PBEsol ΔSCF on r²SCAN+rVV10 geometries gives a C atom (in C7H12HfNO; bonded to 3 H and N; one of 2 alike) of the adsorbed product of the step O-Hf(C5H5)(NMe2)2* + H2O → O-Hf(C5H5)(NMe2)(OH)* + HNMe2 (earlier: HfCp(NMe2)3 binds at O-H and loses NMe2 as HNMe2) on α-cristobalite SiO₂(101) with 4.9 Q³ silanols/nm² (areal coverage of 0.61 per square nanometer) (remark: its lab check passed, but had no case like this; the product may have lower forms) a C 1s core-level binding energy (CLBE, from the surface's pre-adsorption vacuum level, aligned to one measured peak) of 291.00 eV.